Calculated properties

Crystal  Space group  Case  Theory  Remark  Result
monoclinic CsCr5S8  C2/m  neutral vacancy on the Cr sublattice (site 3 of 3), cell size N_atoms = 28  r2SCAN  not the ground state  total magnetization of the cell 24 Bohr magnetons; maximum local spin moment 2.856 Bohr magnetons
monoclinic Ta10W(100) slab  C2/m  11.7-Å-thick slab  PBEsol  -  E_surf 3.00 J/m2
Ir3Co  R-3m  (11-20) surface, 4.0 Å film  PBEsol  -  N(E) within ~0.2 eV of EF 1.399 states/eV per atom; spin polarisation near the Fermi level 7.46 %; maximum local spin moment 1.782 Bohr magnetons
UH2O4  Cmce  neutral U vacancy, 56-atom cell, from the pure elements  HSE06  doubtful: it includes the strain energy of another functional's geometry  E_f 17.19 eV
NaBaGaF6  P312  neutral F interstitial, 27-atom cell, from the pure elements  PBEsol  -  E_f 0.46 eV
hexagonal TaWMo2Se8  P-6m2  Bi-on-Mo substitution, 1-in-6 replacement  rev-vdW-DF2  -  energy of substitution 4.18 eV
W2Rh3Zn  P4/mmm  neutral W-on-Zn antisite, 24-atom cell  r2SCAN  -  average outward breathing displacement of the defect's nearest neighbours -0.013 angstrom; largest host-atom relaxation distance 0.074 angstrom
Ga2Al3As3Sb2  I-4m2  (100) surface, 8.3 Å film  LDA  doubtful: it includes the strain energy of another functional's geometry  E_surf 0.76 J/m2
orthorhombic ordered Ga0.5Al0.5Sb  C222  As-on-Sb substitution, 1-in-16 replacement  PET-OMat-S (machine-learned potential)  -  energy of substitution -0.09 eV
TiCo3  -  thin film exposing the (0001) face, ca. 8 Å thick, outermost titanium exchanged for tantalum  PBEsol  -  electron work function 5.07 eV
orthorhombic BeZnSe2(010) slab  Pmc2_1  6.6-Å-thick slab  LDA  doubtful: it includes the strain energy of another functional's geometry  E_surf 0.53 J/m2
tetragonal HfAgGe2  P4/nmm  Sn-on-Ge substitution (next to 4 Ge and 4 Hf), 1-in-16 replacement  BEEF-vdW  -  N(E) within ~0.4 eV of EF 0.399 states/eV per atom
BaMgAuGa2  Imm2  (010) surface, 11.4 Å film  PBEsol  -  N(E) within ~0.2 eV of EF 0.600 states/eV per atom
monoclinic MgHg2Zn2Te5  Cm  neutral Hg antisite on the Zn site (site 1 of 2), cell size N_atoms = 30  N12-SX  -  calculated largest energy gap near the Fermi level 0.930 eV; calculated energy gap between occupied and unoccupied states 0.930 eV
orthorhombic SrCaMgAsSb(100) slab  Cmc2_1  9.0-Å-thick slab  HISS  -  EA 2.78 eV
Ba3PAs  Cmmm  Sn substituting for As (4-fold site), 1 in 6  r2SCAN  -  total magnetization of the cell 1 Bohr magnetons; maximum local spin moment 0.455 Bohr magnetons
tetragonal Mg2Sc2Ir4B  I4/mmm  -  SevenNet-0 (machine-learned potential)  -  cell volume per atom 15.1 A^3/atom
rhombohedral SrGa2B2O7  R32  Ge-on-B substitution, 1-in-8 replacement  HSE06  -  length of lattice vector a 4.983 angstrom; unit cell dimension c 24.91 angstrom; average distance from the dopant site to its 3 nearest neighbors 1.765 angstrom; per-atom volume change ΔV/V0 1.329 %
triclinic Hf2Zr2C3  P-1  neutral vacancy on the C sublattice (next to 4 Hf and 2 Zr), 28-atom host supercell, chemical potentials taken from the elemental phases  HSE06  doubtful: it includes the strain energy of another functional's geometry  E_f 1.99 eV
rhombohedral Sc4Pd2NiZn(11-20) slab  R-3m  11.5-Å-thick slab  PET-OMat-S (machine-learned potential)  -  E_surf 1.09 J/m2
monoclinic In2ZrCl6(001) slab  C2/m  22.9-Å-thick slab  HSE06  doubtful: the cell may not be fully relaxed  calculated electronic band gap 3.35 eV
hexagonal MgRuAs(10-10) slab  P-62m  5.8-Å-thick slab  HSE06  -  electron work function 4.07 eV
elpasolite Rb2NaCrF6(110) slab  -  5.9-Å-thick slab  r²SCAN+rVV10  -  E_surf 0.63 J/m2
AgGaTe2  I-42d  Ni substituting for Ag, 1 in 8  r2SCAN  -  total magnetization of the cell 1 Bohr magnetons; maximum local spin moment 0.839 Bohr magnetons